PET-OMat-S (machine-learned potential) run on FeOsSb3As (Pm) finished: volume = 20.0 Å³ per atom
r²SCAN run on KP2 (Fd-3m) finished: volume = 20.1 Å³ per atom
MACE-MPA-0+D3(BJ) (machine-learned potential) run on CoIrSi2 (P21) finished: volume = 11.8 Å³ per atom
GGA-PBE run on InBP2 (R3m) finished: volume = 18.5 Å³ per atom
GGA-PBE run on TaY2SbO8 (P2) finished: volume = 12.7 Å³ per atom
GGA-PBEsol run on ordered LiI0.75Cl0.25 (Pm-3m) finished: volume = 23.8 Å³ per atom
PET-OMat-S (machine-learned potential) run on ordered Si1.5Ge0.5C (Cm) finished: volume = 13.6 Å³ per atom
GGA-PBEsol run on Ru3Pt (Imm2) finished: volume = 13.7 Å³ per atom
PBE+D3(BJ) run on ZrTe2O8 (P-3m1) finished: volume = 17.2 Å³ per atom
r²SCAN run on ordered Cs2Na0.5Li0.5CoF6 (R3m) finished: volume = 16.4 Å³ per atom
rev-vdW-DF2 run on NiMnCl2I2 (Cm) finished: volume = 25.7 Å³ per atom
GGA-PBE run on HfZr2WO8 (P-4m2) finished: volume = 11.0 Å³ per atom